When an O atom (bonded to 1 In, 1 Ga and 1 Zn; 2.86 Å from the defect) at interstitial H (charge -1; as H on metal; nearest metals Ga at 1.7 Å, In at 2.1 Å, Zn at 3.5 Å, Ga at 3.6 Å and Ga at 3.8 Å) in amorphous In-Ga-Zn oxide (In:Ga:Zn = 1:2:1) is calculated with LAK on r2SCAN geometries (remark: such values missed their lab check; a learned potential made the glass; usually not the lowest form at this charge; includes a lasting rearrangement of the glass), the C_Q (e²qQ/h) of ¹⁷O is 4.94 MHz. We ran HSE06 on r2SCAN geometries on an O atom (bonded to 2 In and 1 Ga; to 1 In and 2 Ga without the defect; 1.61 Å from the defect) at an O vacancy with one H 6.8 Å away (charge +1; as H on metal; the missing O was bonded to 2 In, 1 Ga and 1 Zn; the metals nearest to the vacant site are Zn at 1.9 Å, In at 1.9 Å, Ga at 2.3 Å, In at 2.5 Å and In at 3.4 Å) in amorphous indium gallium zinc oxide with an atomic ratio of In:Ga:Zn = 3:2:1 (remark: such values missed their lab check; a learned potential made the glass; includes a lasting rearrangement of the glass) and found that its C_Q (e²qQ/h) of ¹⁷O is 3.99 MHz. When an O atom (bonded to 2 In and 1 Zn; 3.92 Å from the defect) at an O vacancy holding two H (charge 0; as one H on metal and a hydroxyl; the missing O was bonded to 2 In and 1 Ga; nearest metals Ga at 1.9 Å, In at 2.3 Å, In at 2.5 Å, Zn at 3.2 Å and Zn at 3.8 Å) in amorphous In-Ga-Zn oxide (In:Ga:Zn = 5:1:6) is calculated with HSE06 on r2SCAN geometries (remark: such values missed their lab check; a learned potential made the glass; it may ionize in a larger cell; the sign means little, as η is near 1), the C_Q (e²qQ/h) of ¹⁷O is 4.91 MHz. When an O atom (bonded to 4 Zn; 3.91 Å from the defect) at an O vacancy holding one H (charge -1; as H on metal; the missing O was bonded to 1 Ga and 3 Zn; nearest metals Ga at 1.6 Å, Zn at 1.8 Å, Zn at 2.1 Å, Zn at 2.7 Å and Ga at 3.2 Å) in a-GaZnO (Ga:Zn = 1:5) is calculated with r²SCAN (remark: such values missed their lab check; a learned potential made the glass; metals trap two of the electrons, and in HSE06 such forms are almost never as stable as charge +1), the C_Q (e²qQ/h) of ¹⁷O is -2.15 MHz and the EFG asymmetry parameter η is 0.13. We ran HSE06 on r2SCAN geometries on an O atom (bonded to 3 In and 1 Zn; 2.82 Å from the defect) at an O vacancy with one H 4.1 Å away (charge +1; as H on metal; the missing O was bonded to 4 In; the metals nearest to the vacant site are In at 2.2 Å, In at 2.3 Å, In at 2.5 Å, In at 2.7 Å and Zn at 2.9 Å) in a-InZnO (In:Zn = 5:1) (remark: such values missed their lab check; a learned potential made the glass; the sign means little, as η is near 1) and found that its C_Q (e²qQ/h) of ¹⁷O is -2.04 MHz. When an O atom (bonded to 1 Ga and 2 Zn at 1.88 to 2.05 Å) in amorphous Ga-Zn oxide (Ga:Zn = 2:1) (defect-free, quenched sample 4) is calculated with LAK on r2SCAN geometries (remark: such values missed their lab check; a learned potential made the glass), the C_Q (e²qQ/h) of ¹⁷O is -2.84 MHz. We ran LAK on r2SCAN geometries on an O atom (bonded to 1 In and 3 Zn; 3.62 Å from the defect) at an O vacancy holding two H (charge 0; as two H on metals; the missing O was bonded to 3 In and 1 Zn; nearest metals In at 2.0 Å, Zn at 2.3 Å, In at 2.5 Å, In at 2.5 Å and Zn at 2.6 Å) in amorphous indium gallium zinc oxide with an atomic ratio of In:Ga:Zn = 2:1:3 (remark: such values missed their lab check; a learned potential made the glass) and found that its C_Q (e²qQ/h) of ¹⁷O is 2.55 MHz. When an O atom (bonded to 1 Ga and 2 Zn at 1.84 to 1.94 Å) (the lower in coupling of 2 such) in a-GaZnO (Ga:Zn = 1:2) (non-defective cell, melt-quench realization 5) is calculated with LAK on r2SCAN geometries (remark: such values missed their lab check; a learned potential made the glass), the C_Q (e²qQ/h) of ¹⁷O is 4.90 MHz. We ran r²SCAN on an O atom (bonded to 1 In and 2 Ga; 2.82 Å from the defect) at an O vacancy with one H 3.4 Å away (charge -1; as H on metal; the missing O was bonded to 2 In, 1 Ga and 1 Zn; the metals nearest to the vacant site are In at 1.5 Å, In at 1.8 Å, In at 2.6 Å, In at 2.8 Å and Ga at 3.4 Å) in amorphous In-Ga-Zn oxide (In:Ga:Zn = 2:3:1) (remark: such values missed their lab check; a learned potential made the glass; metals trap two of the electrons, and in HSE06 such forms are almost never as stable as charge +1) and found that its C_Q (e²qQ/h) of ¹⁷O is 4.79 MHz and its EFG asymmetry parameter η is 0.36. We ran HSE06 on r2SCAN geometries on an O atom (bonded to 3 Ga; 2.23 Å from the defect) at an O vacancy (charge +2; the missing O was bonded to 3 Ga; nearest metals Ga at 1.6 Å, Ga at 2.0 Å, Ga at 2.1 Å, Ga at 3.6 Å and Ga at 3.6 Å) in amorphous Ga2O3 (remark: such values missed their lab check; a learned potential made the glass; includes a lasting rearrangement of the glass) and found that its C_Q (e²qQ/h) of ¹⁷O is 6.62 MHz. We ran r²SCAN on an O atom (bonded to 2 Ga and 1 Zn; 3.88 Å from the defect) at interstitial H (charge -1; as a hydroxyl; nearest metals Ga at 2.3 Å, Zn at 2.3 Å, Zn at 2.6 Å, Zn at 2.7 Å and Zn at 2.8 Å) in amorphous indium gallium zinc oxide with an atomic ratio of In:Ga:Zn = 1:3:6 (remark: such values missed their lab check; a learned potential made the glass; metals trap two of the electrons, and in HSE06 such forms are almost never as stable as charge +1) and found that its C_Q (e²qQ/h) of ¹⁷O is 4.29 MHz and its EFG asymmetry parameter η is 0.35. When an O atom (bonded to 2 In and 1 Ga; to 3 In and 1 Ga without the defect; 1.69 Å from the defect) at an O vacancy (charge +2; the missing O was bonded to 2 In and 1 Ga; nearest metals Ga at 2.1 Å, In at 2.5 Å, In at 2.7 Å, In at 3.1 Å and In at 3.2 Å) in a-InGaO (In:Ga = 3:1) is calculated with LAK on r2SCAN geometries (remark: such values missed their lab check; a learned potential made the glass), the C_Q (e²qQ/h) of ¹⁷O is 4.13 MHz.